DFT results

| Compound | Symmetry | System | Method | Surface energy [J/m2] |
|---|---|---|---|---|
| VW$_{2}$GeSi$_{5}$(100) surface | Fmm2 | 9.0 Å film | PBEsol | 2.4 |